1. trigonal KPd2Se3 (space group P-3m1, #164): r2SCAN calculated density 5.24 g cm⁻³, E_hull (compound itself excluded from the hull) 5 meV atom⁻¹, cohesive energy 3.47 eV/atom
2. tetragonal Li5Hg2Bi5 (space group P4mm, #99): PBE calculated density 8.37 g cm⁻³, E_hull (compound itself excluded from the hull) 19 meV atom⁻¹, cohesive energy 2.06 eV/atom, density of states at the Fermi energy 0.32 per eV per atom
3. chalcopyrite TlCuSe2: r2SCAN calculated density 6.88 g cm⁻³, E_hull (compound itself excluded from the hull) -1 meV atom⁻¹, cohesive energy 3.06 eV/atom, density of states at the Fermi energy 0.03 per eV per atom [observed: density = 7.11 g/cm³ (chalcopyrite, L.T.)]
4. monoclinic indium selenochloride (space group P2_1/m, #11): r2SCAN+rVV10 calculated density 4.72 g cm⁻³, cohesive energy 3.23 eV/atom [observed: InSeCl (CdCl2 type, R-3m): density = 4.52 g/cm³ (experimental density, not X-ray)]
5. α-manganese(IV) fluoride: r2SCAN+U calculated density 3.61 g cm⁻³, E_hull (compound itself excluded from the hull) -104 meV atom⁻¹
6. orthorhombic NaIrO3 (space group Pmma, #51), nonmagnetic calculation: r2SCAN calculated density 7.28 g cm⁻³, cohesive energy 4.50 eV/atom, density of states at the Fermi energy 0.46 per eV per atom
7. orthorhombic TlLaBrCl3 (space group Pmc2_1, #26): r2SCAN+rVV10 calculated density 5.30 g cm⁻³, E_hull (compound itself excluded from the hull) 55 meV atom⁻¹, cohesive energy 4.18 eV/atom
8. TlInS2 (space group R-3m): r2SCAN calculated density 6.56 g cm⁻³, E_hull (compound itself excluded from the hull) -19 meV atom⁻¹, cohesive energy 3.29 eV/atom
9. tetragonal K2HfNiAs2 (space group P-4m2, #115): r2SCAN+rVV10 calculated density 5.41 g cm⁻³, E_hull (compound itself excluded from the hull) 83 meV atom⁻¹, cohesive energy 3.93 eV/atom
10. Tl2InTe2Se2 (space group P-4m2): r2SCAN+rVV10 calculated density 7.13 g cm⁻³, E_hull (compound itself excluded from the hull) 55 meV atom⁻¹, cohesive energy 2.94 eV/atom, density of states at the Fermi energy 0.13 per eV per atom
11. MgMoSi2 (space group P4/mmm): r2SCAN+rVV10 calculated density 4.74 g cm⁻³, cohesive energy 4.62 eV/atom, density of states at the Fermi energy 0.253 per eV per atom
12. LiCoNiAl4 (space group P4/mmm): r2SCAN calculated density 4.09 g cm⁻³, E_hull (compound itself excluded from the hull) 92 meV atom⁻¹, cohesive energy 3.99 eV/atom, density of states at the Fermi energy 0.39 per eV per atom